Li2MgHfS4 in I-4m2 / DFT (r2SCAN) / electron effective mass mn* (density of states) 0.80 m₀ / effective conduction band density of states (300 K) 1.8e+19 cm^-3 / energy separation to the next conduction band 0.99 eV / mh 0.89 m₀ / m*_DOS,h 2.2 m₀ / Nv at 300 K 8.1e+19 cm^-3
Sr₅SnTe₆ in C2/m, no. 12 / r²SCAN+rVV10 / electron effective mass mn* (density of states) 0.95 m₀ / effective conduction band density of states (300 K) 2.3e+19 cm^-3 / energy separation to the next conduction band 0.40 eV / mh 2.4 m₀ / m*_DOS,h 3.8 m₀ / Nv at 300 K 1.9e+20 cm^-3
LiBa3OsO6 in R-3c / DFT (r2SCAN) / electron effective mass mn* (density of states) 9.6 m₀ / effective conduction band density of states (300 K) 7.5e+20 cm^-3 / energy difference from the first conduction band to the next with the same spin 0.00 eV / mh 16 m₀ / m*_DOS,h 24 m₀ / Nv at 300 K 2.9e+21 cm^-3
Mg(IO3)2 in P21 / DFT (r2SCAN) / electron effective mass mn* (density of states) 2.2 m₀ / effective conduction band density of states (300 K) 8.1e+19 cm^-3 / energy separation to the next conduction band 0.23 eV / mh 5.7 m₀ / m*_DOS,h 7.8 m₀ / Nv at 300 K 5.5e+20 cm^-3
Cs₂PbGeCl₆ in Fm3̄m, no. 225 / r²SCAN+rVV10 / electron effective mass mn* (density of states) 0.93 m₀ / effective conduction band density of states (300 K) 2.3e+19 cm^-3 / energy separation to the next conduction band 0.00 eV / mh 0.15 m₀ / m*_DOS,h 0.15 m₀ / Nv at 300 K 1.4e+18 cm^-3
LiInW2O8 in C2/c / DFT (r2SCAN) / electron effective mass mn* (density of states) 4.1 m₀ / effective conduction band density of states (300 K) 2.1e+20 cm^-3 / energy separation to the next conduction band 0.36 eV / mh 2.9 m₀ / m*_DOS,h 4.9 m₀ / Nv at 300 K 2.7e+20 cm^-3
KH₃As₄O₁₂ in P1, no. 1 / DFT (r2SCAN) / electron effective mass mn* (density of states) 0.56 m₀ / effective conduction band density of states (300 K) 1.1e+19 cm^-3 / energy separation to the next conduction band 1.31 eV / mh 19 m₀ / m*_DOS,h 20 m₀ / Nv at 300 K 2.3e+21 cm^-3
C₄H₆N₂O₄ in P1̄, no. 2 / r²SCAN+rVV10 / electron effective mass mn* (density of states) 7.0 m₀ / effective conduction band density of states (300 K) 4.7e+20 cm^-3 / energy separation to the next conduction band 0.05 eV / mh 4.9 m₀ / m*_DOS,h 9.3 m₀ / Nv at 300 K 7.1e+20 cm^-3